Calculated properties

compound  case  theory  remark  ¹¹⁵In nuclear quadrupole coupling constant (C_Q) [MHz]  quadrupolar asymmetry
amorphous InGaZnO4  In atom (with a share of the trapped electrons; neighbours O at 2.14, 2.19, 2.25, 2.32 and 2.40 Å; nearest metal Zn at 2.73 Å; 2.82 Å from the defect) at interstitial H (charge -1; as a hydroxyl; nearest metals Zn at 2.4 Å, Zn at 2.6 Å, In at 2.8 Å, In at 2.8 Å and In at 2.9 Å)  HSE06 on r2SCAN geometries  such values missed their lab check, which had only other elements; a learned potential made the glass; it may ionize in a larger cell; metals trap two of the electrons, and in HSE06 such forms are almost never as stable as charge +1  277  0.89